Computed values

DFT-PBEsol gives the (101) surface of Ta2VMo3 in P4/mmm (6.0 Å film) a surface energy σ of 3.43 J/m². HSE12 gives an Al₃BNP₃(010) slab in Cm, monoclinic (3.5 Å film) an EA of 3.15 eV. DFT-HSE06 predicts that Cu₅Al in P6̄2m, hexagonal (remark: doubtful: it includes the strain energy of another functional's geometry) has a ΔH_f of -0.13 eV per atom. GW (G0W0@HSE06) predicts that ordered ZnSe₀.₂Te₀.₈ in I4̄, tetragonal has a computed E_gap of 2.67 eV. TM gives a neutral vacant Sr site in SrMoF₆ in Fm3̄m, cubic (32-atom cell) a degree of spin polarisation around E_F of 97.13 %, a total spin magnetic moment of the cell of 6 μB and a largest single-site spin moment (m_max) of 1.785 μB. DFT-r2SCAN gives Ca₃Zn₄ in Immm, orthorhombic an a of 4.022 Å, a length of lattice vector b of 4.402 Å, a cell length c of 19.19 Å, a mass density of 3.731 g/cm3, a mean distance to the closest neighbouring atom of 2.793 Å and a mean bond length at the Zn site for 2-fold coordination of 2.554 Å. DFT-r2SCAN gives Sc substituting for As in Cu3AsS4 in P-43m (1 in 4) a ΔE_sub of -4.31 eV. MVS predicts that neutral N in an interstitial position in VRh₃ in P6₃/mmc, hexagonal (24-atom cell) has an average DOS within approximately ±0.4 eV of the Fermi level of 0.783 states/eV per atom. DFT-PBEsol predicts that Na₅HF₄ in C2/m, monoclinic has a m_e* of 0.70 m₀. DFT-HSE06 gives HgGaSbTe in R3m, rhombohedral a computed smallest valence-to-conduction band gap at the same k-point of 0.152 eV. r2SCAN+rVV10 gives NiTaO₄ in I4₁md, tetragonal a V/N of 10.5 Å3/atom. r2SCAN+rVV10 predicts that a substitutional Ti impurity at the In site (3-fold site) in In₃Se₄ in R3̄m, rhombohedral (1 in 12) has an a of 3.993 Å, a cell length c of 37.97 Å, an avg. dopant–NN distance (3 neighbors) of 2.487 Å and a lattice volume change on a per-atom basis of -0.872 %.